- niobium tungsten rhenium nitride (Nb2WRe5N12) (space group No. 38): DFT (r2SCAN) cell volume per atom 11.1 Å³ per atom